Calculated properties

Compound & Symmetry & System & Functional & Remark & Result \\
\hline
Ag2ZnSiO4 & I-4 & - & SCAN & doubtful: it includes the strain energy of another functional's geometry & formation energy per atom -1.63 eV/atom \\
MoNi3 & P63/mmc & - & r2SCAN & - & near-Fermi-level density of states (DOS, window half-width ≈ 0.2 eV) 0.988 states/eV per atom \\
MnCoCdSi & P4mm & ε_biax = +3.6% in the (100) plane, all other strains zero & PBEsol & - & mean nearest-neighbour distance 2.476 Å; min. Co–1NN distance 2.319 Å; longest center-to-vertex distance in the Co coordination polyhedron 2.319 Å \\
Ag2Te2Se & C2/m & -1.5% biaxial strain parallel to (001) & PBEsol & - & cell volume per atom 24.8 A^3/atom \\